- ordered Mg₀.₅Hg₀.₅Te₀.₅Se₀.₅ (R3m): AMSET without the carriers' screening of phonons (r2SCAN's bands fitted to HSE06's, with spin-orbit coupling) hole mobility at 600 K (AMSET) 35 cm2/V·s, AMSET power factor S²σ at optimal hole doping at 600 K 5.7 μW/(cm K²), S (AMSET, p = 10¹⁹ cm⁻³, T = 600 K) 292 μV K⁻¹, dimensionless figure of merit at 600 K, optimized over hole concentration, for an assumed phonon thermal conductivity 0.29, AMSET hole mobility along the second-best axis at 600 K 52 cm2/V·s, hole POP scattering rate at 600 K (undoped crystal) 148.4 per ps